Simulation summary

[rSCAN] L21 ScPd2Al: DOS near EF (about ±0.2 eV) = 0.451 states/eV per atom, average Fermi velocity = 6.686 10⁵ m/s
[PBE] tetragonal ZrScN2 [P4/mmm], superlattice with a 1 + 1 repeat: DOS near EF (about ±0.4 eV) = 0.217 states/eV per atom
[PBEsol] 2H-silicon carbide [P63mc], under 10 GPa pressure: C33 = 601.2 GPa, C44 = 153.0 GPa, Poisson's ratio from the Hill-averaged bulk and shear moduli = 0.206, polycrystalline longitudinal sound velocity = 12.39 km s⁻¹, polycrystalline shear wave velocity = 7.538 km s⁻¹, Debye temperature ΘD from the average sound velocity = 1154 K [expt.: SiC (phase not stated) at ambient pressure: longitudinal speed of sound 12.5 km/s (macroscopically isotropic), transverse speed of sound 7485 m/s, or 7.485 km/s (ceramic), Debye temperature 1150 K (300 K); SiC (α, P63mc) at ambient pressure: Poisson's ratio 0.16 (ceramic, sintered)]
[PBEsol] tetragonal sodium zinc antimonide (NaZnSb) [P4/nmm], -1% biaxial strain parallel to (001) (remark: doubtful): perpendicular strain ε⊥ along the (001) normal = 0.738 %
[PBE] tetragonal Ta2GeSi3 [P4mm]: theoretical electronic band gap = 0.00 eV [expt.: TaGe0.5Si1.5 (alloy): band gap 0 eV (metallic, no gap)]
[PET-OMat-S (machine-learned potential)] hexagonal TaNbN2 [P-6m2] (remark: without LO-TO splitting): highest optical phonon frequency at Γ = 624 cm^-1
[LDA] cubic lutetium dihydride, +2.25% biaxial strain parallel to (001): ab-plane ρ × λ = 13.46 10⁻¹⁶ Ω m², ρλ product along [001] = 14.29 10⁻¹⁶ Ω m², energy relative to the unstrained structure = 4.794 meV/atom, mean in-plane normal stress in the tension-positive convention = 3.602 GPa
[PBEsol] orthorhombic BaSn [Cmcm] (remark: doubtful): resistivity ρ at 300 K = 66.8 micro-ohm cm